First-principles data

Crystal & Space group & System & Theory & Remark & Highest zone-center phonon frequency [cm-1] \\
\hline
SbSO & I4/mmm & under uniaxial strain of +2% in the [110] direction & HISS & without LO-TO splitting & 566 \\